First-principles data

formula, space group, functional, remark, result
C6H5FN2O4, Pc, r2SCAN+rVV10 shifted to the HSE06 gap, -, refractive index at 589 nm (at 40° from a) 1.49; refractive index at 589 nm (along b) 1.59; refractive index at 589 nm (at 44° from c) 1.86
C14H15N3S, P-1, r2SCAN + SOC, -, valence spin splitting 0.00 meV; valence spin splitting coefficient α 0.00 eV Å; conduction spin splitting 0.00 meV; conduction spin splitting coefficient α 0.00 eV Å
Cr3O12Tl2, Pbcn, r2SCAN meta-GGA, -, mean electron effective mass 2.70 electron masses
Zn2P2Se6, C2/m, r2SCAN+rVV10, -, mean electron effective mass 0.21 electron masses
Au4InSc2Y, R-3m, r2SCAN meta-GGA, -, reflectance (450 nm) 46 %; reflectance (550 nm) 56 %; reflectance (633 nm) 62 %; reflectance (650 nm) 62 %
Al2Ni9Te, P4/mmm, r2SCAN meta-GGA, "metallic, and in good metals electrons carry most of the heat", bulk over shear modulus 2.15; longitudinal sound speed 6.01 km/s; transverse sound speed 3.22 km/s; mean sound speed 3.59 km/s; Debye temperature 473 K; minimum lattice thermal conductivity 1.4 W/(m K)
H2HfPo, R3m, r2SCAN shifted to the HSE06 gap + SOC, -, refractive index at 589 nm (across c) 3.15; refractive index at 589 nm (along c) 4.14
KAgSn2Cl6, P1, r2SCAN+rVV10, -, electron density of states mass 1.8 m_e; effective density of conduction states at 300 K 5.9e+19 per cm³; distance to the next conduction band 0.13 eV; hole mass 1.4 m_e; hole density of states mass 1.5 m_e; effective density of valence states at 300 K 4.7e+19 per cm³